First-principles data

| Compound | Symmetry | System | Functional | Remark | Result |
|---|---|---|---|---|---|
| HfO2 | Pca21 | Ta_{Hf}-Y_{Hf}, charge +1, spin 1/2, about C1 symmetry, nucleus: O with 3 Hf at 2.09 to 2.17 Å and 1 Y at 3.04 Å, 2.7 Å from the atom with the most spin | r2SCAN on HSE06 geometries | the electron may be partly the host's own; in a test radical the isotropic part was over 25% off the all-electron value | isotropic ¹⁷O hyperfine coupling a -11.0 MHz; axial ¹⁷O hyperfine coupling b (A∥ = a + 2b) -10.9 MHz |
| Au_i in amorphous Ta4N5 | - | inserted into the largest voids, then relaxed, average over sites | r2SCAN | this method missed its lab check; a learned potential made the glass; single hops understate the barrier to diffusion | barrier of the easiest single hop 2.38 eV |
| IrSi | Pnma | Cd migration by the vacancy mechanism, on Si's site, paired with a vacancy of Si, axes b < a < c | RPBE on r2SCAN geometries | the same calculation in r2SCAN missed its lab check; an upper bound | activation energy of diffusion at a fixed vacancy concentration 0.87 eV |
| Si2N2O | Cmc21 | Mn on Si's site, charge +1, spin 1, about C1 symmetry, nucleus: N with 1 Mn at 1.76 Å and 2 Si at 1.76 Å, 1.76 Å from the atom with the most spin, the higher in isotropic coupling's size of 2 such | PBEsol on HSE06 geometries | the sign means little, as η is near 1 | quadrupole coupling eQVzz/h of ¹⁴N 1.23 MHz |
| beta-Ga2O3 | C2/m | S_{O}-S_{O}, lowest-energy configuration for each charge state | HSE06 | not checked against measurements | lowest principal value of the elastic dipole (positive if it expands the crystal) (charge +2, Fermi level at the valence band top) 12.1 eV; middle principal value of the elastic dipole (positive if it expands the crystal) (charge +2, Fermi level at the valence band top) 24.2 eV; highest principal value of the elastic dipole (positive if it expands the crystal) (charge +2, Fermi level at the valence band top) 33.6 eV |
| amorphous SiO2 with 4.1 F per nm² | - | etch step (*O)SiF3 + HF(g) + HF(g) → *OH + HF(g) + SiF4(g) (HF breaking the last Si-O back bond, with a second HF as the proton's relay; once the site has reacted with 2 HF), at the Si that starts bonded to F at 1.56, F at 1.57, F at 1.57 and O at 1.60 Å, whose 1.60 Å bond breaks, 1.45 nm² cell | r2SCAN+rVV10 | one patch of a glass that a learned potential made; one site of one small amorphous model; the surface is metastable, as it has a lower form | Si-F distance at the transition state (a bond that the reaction forms) 1.83 Å; F-H distance at the transition state (a bond that the reaction forms) 1.15 Å; O-H distance at the transition state (a bond that the reaction forms) 1.24 Å; F-H distance at the transition state (a bond that the reaction breaks, shorter of two) 1.13 Å; F-H distance at the transition state (a bond that the reaction breaks, longer of two) 1.15 Å; Si-O distance at the transition state (a bond that the reaction breaks) 1.73 Å |
| initially bare TiN(100), then modified (N replaced by 2 O: 8.4 per nm²) | - | recoil ejection of O from the surface, kick along the outward normal to the O atom, which has 3 O-Ti bonds to the surface and lies 0.21 Å below the highest atom, 0.71 nm² cell at 0 K | r2SCAN molecular dynamics | not checked against measurements | threshold recoil energy 11.1 eV; ratio of the threshold recoil energy to the frozen-atom removal energy 1.21 |
| reaction Ir(C2H4)2(acac)* → Ir(C2H4)(acac)* + C2H4* on Ir(111) precovered with 2.5 acac per nm² | - | 1.61 nm² cell, acac: acetylacetonate | r2SCAN+rVV10//rev-vdW-DF2 | the same calculation in rev-vdW-DF2 missed its lab check on clean surfaces' barriers; the barrier may be far too high, as the path may not begin at the reactant's lowest pose; it binds differently on the clean surface; the clean surface's value is doubtful | energy of the transition state less that on the clean surface, both relative to the gas 2.84 eV |